DFT results

NpLaO₂Cl₂ in P4mm
functional: r2SCAN
NN Np–O separation: 2.36 Å
NN La–O separation: 2.38 Å
NN Np–Cl separation: 3.13 Å

Ba2PdH4 in Pnma
functional: r2SCAN
me* along a: 0.73 m₀
electron effective mass along [001]: 0.91 m₀
effective mass of electrons along the crystallographic b axis: 1.4 m₀